Calculations on Zr2FeSi2 (space group Immm) with r2SCAN yield an avg. Bader vol. (Zr) of 14.7 Å³, an avg. Bader vol. (Fe) of 15.1 Å³ and an avg. Bader vol. (Si) of 18.5 Å³.